(010) monoclinic InAl₃AsSb₃ surface [Cm], 8.7 Å film / optPBE-vdW / ionization energy: 5.11 eV
Mg2HgZnTe4 [P3m1], (11-20) surface, 6.7 Å film / PBEsol / ionization energy: 5.50 eV
Ga4NP2As [Cm], (010) surface, 3.7 Å film / r2SCAN+D4 / ionization energy: 5.89 eV
Cu2SiS3 [Imm2], (010) surface, 10.8 Å film / r²SCAN / ionization energy: 4.76 eV
(010) orthorhombic KNaC₂ surface [Pnma], 8.2 Å film / PBEsol / ionization energy: 4.65 eV
In4Ga2Te3Se3 [Cm], sheet, 1 layer / HISS (remark: doubtful) / ionization energy: 6.01 eV
Rb₂MgHF₃, (100) slab, about 10 Å thick ({100} on the underlying tetragonal axes), with Cs for the outermost Rb / HSEsol / ionization energy: 4.91 eV
Sr2OTe [Cmcm], (100) surface, 10.6 Å film / PBEsol / ionization energy: 3.56 eV
stishovite (SiO2) [P42/mnm], (110) surface, 8.9 Å film / r2SCAN+D3(BJ) / ionization energy: 8.07 eV; vs lab value: SiO2 (amorphous): ionisation energy 9.4 eV
(101) tetragonal AuGaSe₂ surface [P4₂/m], 8.8 Å film / HSEsol / ionization energy: 6.54 eV
HfMo₂O₈ (hafnium molybdate), isolated sheet / WC / ionization energy: 8.80 eV
(101̄0) trigonal CaZnO₂ surface [P3₁21], 15.7 Å film / HISS / ionization energy: 6.06 eV
(100) tetragonal B₂NP surface [P4̄m2], 13.0 Å film / HSE06 / ionization energy: 5.44 eV
(110) tetragonal RbClF surface [I4/mmm], 8.4 Å film / HSE06 / ionization energy: 7.26 eV
(100) tetragonal Cs₂PtH₄ surface [P4₂/mnm], 9.1 Å film / PBEsol / ionization energy: 4.40 eV
orthorhombic RbVO₃ (rubidium metavanadate) [Pbcm], (010)-oriented surface, 5.7 Å film / r²SCAN / ionization energy: 6.45 eV